PBE0-D3(BJ)//ωB97X-D3(BJ) run on the product complex of the gas-phase abstraction NbF5 + SiCl3 → NbF4 + SiCl3F, doublet (remark: not checked against measurements) finished: enthalpy at 298 K relative to the separated reactants = -132.6 kJ/mol
PW6B95-D3(BJ)//ωB97X-D3(BJ) (ωB97X-V for some structures) run on product complex of the vapor-phase ligand redistribution WOF₄ + AlH(CH₃)₂ → WH(O)F₃ + Al(CH₃)₂F, singlet (remark: not checked against measurements) finished: enthalpy at 298 K relative to the separated reactants = -176.4 kJ/mol